Calculated properties

* orthorhombic Zr2Nb2CO3 (space group Cmmm): PBEsol density of states within about 0.2 eV of the Fermi level 0.382 states/eV per atom